RuNb3O8 (Immm) / r2SCAN / formation energy -2.5 eV/atom
Cu2TeSe (P-6m2) / r2SCAN (remark: doubtful: it includes the strain energy of another functional's geometry) / formation energy 0.0 eV/atom